DFT results

1. Cs2PbBr4 (#12), under biaxial strain of -1% in the (010) plane: DD-RSH-CAM theoretical minimum direct energy gap 5.102 eV
2. ordered ZnSe0.5Te0.5 (#156), at a pressure of 2 GPa: HSE06 hybrid DFT theoretical minimum direct energy gap 1.530 eV; vs observed: ZnSe0.5Te0.5 (alloy, F-43m) at ambient pressure: band gap = 2.3 eV
3. MgZn4Se3Te2 (#8), under biaxial strain of -2% in the (001) plane: HSE06 hybrid DFT theoretical minimum direct energy gap 2.205 eV
4. Ca3PbO5 (#215): DD-RSH-CAM theoretical minimum direct energy gap 2.404 eV
5. InGa2B2P5 (#160): r2SCAN+D3(BJ) theoretical minimum direct energy gap 0.386 eV
6. BaPb2Te3 (#164), in the BaSn2Te3 lattice: DD-RSH-CAM theoretical minimum direct energy gap 1.660 eV
7. Ag2CdSnS2Se2 (#42): LAK theoretical minimum direct energy gap 0.679 eV
8. Zn3MoO6 (#146), under biaxial strain of -2% in the (0001) plane: HSE06 hybrid DFT theoretical minimum direct energy gap 3.194 eV
9. Ag3Tl2BiO6 (#12), +1.6% biaxial (100) strain at constant perpendicular cell length: vdW-DF-cx theoretical minimum direct energy gap 1.298 eV
10. CsScGeBr6 (#149): AM05 theoretical minimum direct energy gap 2.750 eV
11. Cd2SiS4 (I-42m): DD-r2SCANH theoretical minimum direct energy gap 4.372 eV
12. α-AgGaO2 (#166), strained +4.5% in shear between [1-100] and [11-20]: GW (G0W0@PBEsol) theoretical minimum direct energy gap 3.033 eV; vs observed: unstrained AgGaO2 (β, Pna21): band gap = 2.1 eV